Task: estimate the r2SCAN with HSE06 band edges result for O on N's site in Sr2(CN2)Cl2 (C2/m) (remark: further charges may be stable).
Answer: full width at half maximum of the emission band at room temperature for hole capture at charge 0 1.11 eV

Task: estimate the HSE06 result for interstitial F (F_i) in rhombohedral AlF3.
Answer: full width at half maximum of the emission band at room temperature for electron capture at charge 0 0.99 eV

Q: What does DD-RSH-CAM give for a substitutional K impurity at the Ba site (K_Ba) in In2BaO4 (P21/c, no. 14) (site 4e at 0.08 0.24 0.44)?
A: The full width at half maximum of the emission band at room temperature for electron capture at charge 0 is 0.69 eV.

Q: What does r2SCAN with HSE06 band edges give for a substitutional Li impurity at the Si site (Li_Si) in alpha-Si3N4 (site 6c at 0.08 0.51 0)?
A: The full width at half maximum of the emission band at room temperature for electron capture at charge -2 is 0.70 eV.

Task: estimate the r2SCAN with HSE06 band edges result for interstitial O (O_i) in Y2MoO12Se3 (P-1, no. 2) (remark: further charges may be stable).
Answer: full width at half maximum of the emission band at room temperature for electron capture at charge +1 0.78 eV

Q: What does r2SCAN with HSE06 band edges give for a substitutional Mn impurity at the Rh site (Mn_Rh) in Rh2O3(II) (remark: further charges may be stable)?
A: The full width at half maximum of the emission band at room temperature for electron capture at charge +1 is 0.26 eV.

Q: What does r2SCAN with HSE06 band edges give for O on N's site in Sr5Ti2N6 (C2/c) (site 8f at 0.06 0.48 0.38) (remark: further charges may be stable)?
A: The full width at half maximum of the emission band at room temperature for hole capture at charge 0 is 0.45 eV.

Task: estimate the r2SCAN with HSE06 band edges result for N on O's site in Sr2Ge3O8 (C2/m) (site 4i at 0.09 0 0.4).
Answer: full width at half maximum of the emission band at room temperature for electron capture at charge 0 0.69 eV